First-principles data

Y₅O₁₀Se₂Br₃ (No. 12)
functional: r2SCAN
energy spacing of the two uppermost valence bands: 0.00 eV

Rb₈Sb₂Po (No. 71)
functional: r2SCAN+rVV10
E_f: -0.7 eV atom⁻¹

NaAlO2 (Pna21)
functional: r2SCAN
electron band mass: 0.44 m₀

WMoPt3 (C2/m)
functional: r2SCAN
Fermi-level DOS including spin-orbit effects: 0.64 per eV per atom

Zn₅Co₃ (No. 69)
functional: r2SCAN
3d-projected electron count per Co site in the occupied bands: 8.0
occupied Co 3d band center relative to the Fermi level: -2.40 eV
3d-projected electron count per Zn site in the occupied bands: 10
occupied Zn 3d band center relative to the Fermi level: -7.85 eV

Sc4CuS2 (Cmcm)
functional: r2SCAN
abs(CQ) for S: 0.241 MHz
highest S NQR frequency: 0.122 MHz

C12H12N4O4Zn (P-1)
functional: r2SCAN+rVV10
bulk elastic modulus: 13 GPa

Bi4F15 (R-3c)
functional: r2SCAN
orbital-resolved DOS at EF for Bi 6s (eV⁻¹ per Bi atom): 0.37
orbital-resolved DOS at EF for Bi 6p (eV⁻¹ per Bi atom): 0.044
orbital-resolved DOS at EF for F 2p (eV⁻¹ per F atom): 0.19

MgBi₂Ra₃O₉ (No. 164)
functional: r2SCAN
DOS at EF: 0.037 per eV per atom

Y4Mg3Mn2 (P2/m)
functional: r2SCAN
remark: metallic, and in good metals electrons carry most of the heat
bulk-to-shear modulus ratio: 1.71
longitudinal wave velocity: 4.46 km s⁻¹
vt: 2.56 km s⁻¹
Debye velocity: 2.84 km s⁻¹
Debye temperature TD: 287 K
theoretical minimum κL: 0.61 W/(m·K)

Y2MgCu3Ga4 (P-4m2)
functional: r2SCAN
mean Bader basin volume V_Bader of Y: 16.3 Å³
mean Bader basin volume V_Bader of Mg: 6.2 Å³
mean Bader basin volume V_Bader of Cu: 18.1 Å³
mean Bader basin volume V_Bader of Ga: 21.0 Å³

tripotassium sodium diselenate (No. 15)
functional: r2SCAN
electron density-of-states effective mass: 0.58 m₀
effective density of states at the conduction band edge at 300 K: 1.1e+19 cm^-3
splitting between the lowest and second-lowest conduction bands: 0.38 eV
effective mass of a hole (m*h): 14 m₀
hole DOS mass mdh: 20 m₀
VB effective density of states at 300 K: 2.3e+21 cm^-3